First-principles data

rVV10 predicts that skippenite (Bi2Se2Te) (space group R-3m) has an enthalpy of formation of -0.30 eV per atom. In experiments on it, the formation enthalpy is -128 kJ/mol.
PBE+U gives EuLa4Zn2Bi (space group I4/mcm) an enthalpy of formation of -0.42 eV per atom.
SevenNet-l3i5 (machine-learned potential) gives Co3Pd2Ge2Si3 (space group Cmmm) an enthalpy of formation of -0.30 eV per atom.
SevenNet-l3i5 (machine-learned potential) predicts that LaYAl2O6 (space group I-42m) has an enthalpy of formation of -3.28 eV per atom.
DFT-PBE gives BiVS4 (space group P-6m2) (spins ferromagnetic) (remark: doubtful: it includes the strain energy of another functional's geometry) an enthalpy of formation of -0.19 eV per atom.
PET-OMAD-S (machine-learned potential) gives Cd3ZnTe2Se2 (space group Pm) an enthalpy of formation of -0.47 eV per atom.
DFT-PBE gives La2Al2I (space group P63/mmc) an enthalpy of formation of -0.85 eV per atom.
rev-vdW-DF2 gives Ga4TeSe3 (space group P-3m1) (P-3m1 order with 17% unlike pairs) an enthalpy of formation of -0.48 eV per atom.
DFT (LDA) predicts that SiSSe (space group P3m1) (remark: doubtful: it includes the strain energy of another functional's geometry) has an enthalpy of formation of -0.53 eV per atom.
PET-OMAD-S (machine-learned potential) gives LuTl3 (space group Pm-3m) an enthalpy of formation of -0.19 eV per atom.
optB86b-vdW gives CoAg (space group P-6m2) an enthalpy of formation of 0.46 eV per atom.
DFT-r2SCAN predicts that LaZnSbO (space group P4/nmm) has an enthalpy of formation of -1.94 eV per atom.
AM05 gives RuNi2Si6 (space group P-3m1) (remark: doubtful: it includes the strain energy of another functional's geometry) an enthalpy of formation of -0.42 eV per atom.
DFT-r2SCAN gives InGaSe3 (space group P63/mmc) an enthalpy of formation of -0.51 eV per atom.
PET-OMat-S (machine-learned potential) gives CeLaFe2Pb2 (space group P4mm) an enthalpy of formation of -0.09 eV per atom.
rev-vdW-DF2 gives NiSBr (space group Pmmn) an enthalpy of formation of -0.52 eV per atom.